Task: estimate the HSEsol result for Hf4Zr2CN5 [C2/m, No. 12].
Answer: density of states within about 0.4 eV of the Fermi level 0.245 states/eV per atom

Q: What does DFT (PBEsol) give for neutral Cr_Fe in Mo2Cr3Fe [R-3m, No. 166] (24-atom supercell)?
A: The density of states within about 0.4 eV of the Fermi level is 1.348 states/eV per atom.

Task: estimate the DFT (PBEsol) result for Cu_Ni (12-fold site) in Ti5Ni7 [P-3m1, No. 164] (1 out of 21).
Answer: density of states within about 0.4 eV of the Fermi level 1.242 states/eV per atom

Q: What does vdW-DF-cx give for Sc4HfN5 [Immm, No. 71]?
A: The density of states within about 0.4 eV of the Fermi level is 0.141 states/eV per atom.